DFT results

RbIBr$_{4}$ [C2/c] was studied in r²SCAN+rVV10, where its volume equals 35.4 Å^3/atom.
Within r²SCAN+U+rVV10, VIBr [P2$_{1}$/m] is found to have a volume of 29.5 Å^3/atom.